Computed values

Q: What does r2SCAN meta-GGA give for a neutral missing arsenic atom (v_{As}) (site 7 of 7) in Ga₄Al₄As₇Sb (space group Cm, no. 8) (32-atom host supercell, chemical potentials taken from the elemental phases)?
A: The defect formation energy is 3.97 eV.